First-principles data

| crystal | space group | case | functional | remark | result |
|---|---|---|---|---|---|
| Ga2AgCuV4 | No. 6 | - | HSE06 hybrid DFT | - | theoretical band gap E_g 0.00 eV |
| Ti4Si5Ge3 | No. 8 | - | PET-OMat-S (machine-learned potential) | - | cell volume per atom 15.1 Å³ per atom |
| SnHgAs2 | No. 122 | neutral He_i, 32-atom cell, chemical potentials of the pure elements | mBEEF | doubtful: it includes the strain energy of another functional's geometry | formation energy E_f 0.62 eV |
| Ga6N2PAs3 | No. 1 | neutral O_i, periodic cell with 24 atoms | r2SCAN meta-GGA | - | D(E) averaged from about 0.4 eV below to about 0.4 eV above E_F 0.051 states/eV per atom |
| pyrite-type palladium pernitride | - | Zr_Pd, 1 in every 16 substituted | r2SCAN meta-GGA | - | cell parameter a 4.999 angstrom; mean distance between the dopant and its 6 nearest neighbours 2.260 angstrom; lattice volume change on a per-atom basis -0.992 % |
| Al6InN7 | No. 44 | Mg_Al (site 2 of 3), 16.7% Mg-doped | DD-r²SCANH | doubtful | cell spin magnetic moment 0.500 Bohr magnetons; maximum atom-resolved spin moment 0.255 Bohr magnetons |
| HfZr2Zn3 | P4/mmm | (101) surface, 12.4 Å film | mBEEF | - | D(E) averaged from about 0.2 eV below to about 0.2 eV above E_F 0.801 states/eV per atom |
| Al8Rh | No. 139 | (110)-oriented surface, 11.9 Å thick | GGA-PBEsol | - | electron work function 4.60 eV |
| Fe4HfMg | No. 216 | - | r2SCAN meta-GGA | - | D(E) averaged from about 0.4 eV below to about 0.4 eV above E_F 0.786 states/eV per atom; spin polarisation near the Fermi level -48.53 %; maximum atom-resolved spin moment 2.450 Bohr magnetons |
| AlCu2Ta | No. 99 | Cd_Al, 1 in every 8 substituted | GGA-PBEsol | - | ΔE_sub 1.29 eV |
| Ir9Ti2Sc | No. 123 | neutral Vac_Ir (site 1 of 4), periodic cell with 48 atoms | SOGGA11 | - | D(E) averaged from about 0.4 eV below to about 0.4 eV above E_F 0.852 states/eV per atom |
| Ru2SrSiP | No. 107 | - | GGA-PBEsol | - | D(E) averaged from about 0.2 eV below to about 0.2 eV above E_F 0.449 states/eV per atom; VRH shear modulus G 75.98 GPa; Hill Young's modulus E_H 180.0 GPa; elastic stiffness constant C11 248.7 GPa; elastic stiffness constant C12 98.22 GPa; elastic stiffness constant C13 47.41 GPa |